strontium calcium titanium nitride SrCaTi2N4 (P4mm), neutral Sr_i, supercell size: 32 atoms by mBJ (remark: doubtful) => cell spin magnetic moment 0.202 μ_B, maximum spin magnetic moment on a single atom 0.027 μ_B
MgMnTeO6 (P312), neutral Mn interstitial, 27-atom cell by EV93 (remark: not the ground state) => cell spin magnetic moment 10 μ_B, maximum spin magnetic moment on a single atom 2.684 μ_B
scheelite LuPO4, Mg_Lu, site fraction 1/4 by r2SCAN => cell spin magnetic moment 1 μ_B, maximum spin magnetic moment on a single atom 0.091 μ_B
scandium manganese aluminum silicide Sc3MnAl3Si2 (P31m), neutral V_Sc, supercell size: 27 atoms by HISS (remark: not the ground state; doubtful) => cell spin magnetic moment 8.769 μ_B
francium scandium selenide FrScSe2 (P63/mmc), Ra_Fr, site fraction 1/8 by BEEF-vdW (remark: doubtful) => cell spin magnetic moment 0.330 μ_B, maximum spin magnetic moment on a single atom 0.032 μ_B
Li3SbS4 (I-42m), W_Sb, site fraction 1/8 by r2SCAN-L => cell spin magnetic moment 1 μ_B, maximum spin magnetic moment on a single atom 0.639 μ_B
hafnium vanadium fluoride HfVF6 (Fm-3m), neutral Vac_F, supercell size: 32 atoms by r2SCAN+D3(BJ)-ATM => cell spin magnetic moment 13 μ_B, maximum spin magnetic moment on a single atom 2.510 μ_B
cubic ZrV2O7 (Pa-3), Bi_Zr, site fraction 1/4 by LDA+U (remark: doubtful) => cell spin magnetic moment 0.000 μ_B, maximum spin magnetic moment on a single atom 0.000 μ_B